tetragonal FeSi<sub>2</sub>, neutral interstitial nitrogen (N<sub>i</sub>), 24-atom supercell, elemental reference states by PET-OMat-S (machine-learned potential) => formation enthalpy 1.30 eV
hexagonal ordered Ta<sub>0.5</sub>Nb<sub>0.5</sub>C (P-6m2, hexagonal), neutral interstitial boron (B<sub>i</sub>), 48-atom supercell, elemental reference states by DFT (r2SCAN) => formation enthalpy 2.85 eV
rhombohedral BaHfCCl (R3m, rhombohedral), neutral chlorine antisite on the carbon site (ClC), 28-atom supercell, elemental reference states by DFT-PBE => formation enthalpy 0.08 eV
BaCu3Ga4 (P4/mmm), neutral Ba interstitial, 32-atom cell, from the pure elements by DFT-PBE (remark: doubtful) => formation enthalpy 1.10 eV
rhombohedral AlCu (R-3m, rhombohedral), neutral aluminum antisite on the copper site (AlCu), 32-atom supercell, Al-rich conditions by PET-OMAD-S (machine-learned potential) => formation enthalpy 0.14 eV
rhombohedral ScGa<sub>2</sub>AlO<sub>6</sub> (R3, rhombohedral), neutral aluminum antisite on the scandium site (AlSc), 40-atom supercell, elemental reference states by DFT-PBE => formation enthalpy 1.30 eV
wurtzite BP (P6<sub>3</sub>mc, hexagonal), neutral phosphorus antisite on the boron site (PB), 36-atom supercell, P-rich conditions by SevenNet-l3i5 (machine-learned potential) => formation enthalpy 0.11 eV
tetragonal ordered W<sub>0.5</sub>Mo<sub>0.5</sub>O<sub>3</sub> (P4cc, tetragonal), neutral oxygen vacancy (VO) (next to 1 W), 32-atom supercell, elemental reference states by DFT-PBEsol (remark: doubtful: the cell's symmetry or starting geometry may have kept it from a lower structure) => formation enthalpy 2.80 eV
monoclinic Nb<sub>2</sub>CO<sub>2</sub>Se (P2<sub>1</sub>, monoclinic), neutral niobium vacancy (VNb) (next to 2 C and 2 O), 24-atom supercell, elemental reference states by PET-OMAD-S (machine-learned potential) (remark: doubtful: it relaxed to a cell whose proportions differ from the given one's by over 8%) => formation enthalpy 3.27 eV
hexagonal ordered W<sub>0.5</sub>Mo<sub>0.5</sub>O<sub>2</sub> (P-6m2, hexagonal), neutral molybdenum vacancy (VMo), 24-atom supercell, elemental reference states by optB86b-vdW (remark: doubtful: it includes the strain energy of another functional's geometry) => formation enthalpy 6.30 eV
triclinic ordered Cd<sub>0.75</sub>Zn<sub>0.25</sub>S (P1, triclinic), neutral interstitial lithium (Li<sub>i</sub>), 32-atom supercell, elemental reference states by PBE+D3(BJ) => formation enthalpy -0.10 eV
trigonal InAl<sub>2</sub>BP<sub>4</sub> (P3m1, trigonal), neutral aluminum vacancy (VAl) (site 1 of 2), 32-atom supercell, elemental reference states by PET-OMat-S+D3(BJ) (machine-learned potential) => formation enthalpy 3.74 eV
half-Heusler YPdSb (F-43m, cubic), neutral yttrium vacancy (VY), 24-atom supercell, elemental reference states by DFT-PBE => formation enthalpy 4.14 eV
trigonal ordered Mg<sub>0.5</sub>Zn<sub>0.5</sub>Se (P3m1, trigonal), neutral magnesium self-interstitial (Mg<sub>i</sub>), 36-atom supercell, elemental reference states by DFT-PBE => formation enthalpy 2.33 eV
tetragonal ordered Sn<sub>0.25</sub>Ge<sub>0.125</sub>Si<sub>0.625</sub> (P-42m, tetragonal), neutral silicon self-interstitial (Si<sub>i</sub>), 32-atom supercell, elemental reference states by PET-MAD-S 1.6 (machine-learned potential) => formation enthalpy 3.31 eV
Si2CGe (Pmn21), neutral Si vacancy (4-fold site), 32-atom cell, from the pure elements by PET-MAD-S 1.6 (machine-learned potential) => formation enthalpy -0.20 eV
GaAl5Sb6 (P3m1), neutral Al-on-Sb antisite (site 1 of 6), 48-atom cell, from the pure elements by DFT-PBEsol (remark: doubtful: it includes the strain energy of another functional's geometry) => formation enthalpy 2.33 eV
CrPS4 (C2/m), neutral P-on-Cr antisite, 36-atom cell, from the pure elements by r²SCAN+rVV10 => formation enthalpy 3.18 eV
hexagonal MgZrInC (P-6m2, hexagonal), neutral zirconium vacancy (VZr), 32-atom supercell, elemental reference states by rev-vdW-DF2 (remark: doubtful: it includes the strain energy of another functional's geometry) => formation enthalpy 5.55 eV
monoclinic ordered GaP<sub>0.6</sub>As<sub>0.4</sub> (Cm, monoclinic), neutral arsenic vacancy (VAs) (site 1 of 2), 30-atom supercell, elemental reference states by MACE-MPA-0 (machine-learned potential) => formation enthalpy 2.48 eV
B2 RuAl, neutral aluminum vacancy (VAl), 32-atom supercell, Al-rich conditions by DFT-PBEsol => formation enthalpy 4.59 eV
rhombohedral ordered Ga<sub>0.5</sub>Al<sub>1.5</sub>O<sub>3</sub> (R3, rhombohedral), neutral gallium vacancy (VGa), 40-atom supercell, elemental reference states by PBEsol+D3 (remark: doubtful: it includes the strain energy of another functional's geometry) => formation enthalpy 9.36 eV
trigonal ordered In<sub>0.5</sub>Al<sub>0.5</sub>N (P3m1, trigonal), neutral nitrogen vacancy (VN) (next to 3 Al and 1 In), (0001) biaxial strain ε = +1.5% (indexed on the ordered crystal's axes), 36 atoms per cell, elemental reference states by SevenNet-0 (machine-learned potential) => formation enthalpy 3.36 eV
Ba3AlAs3 (Cmce), neutral As-on-Al antisite, 28-atom cell, from the pure elements by PBEsol+D3 (remark: doubtful: it includes the strain energy of another functional's geometry) => formation enthalpy 1.69 eV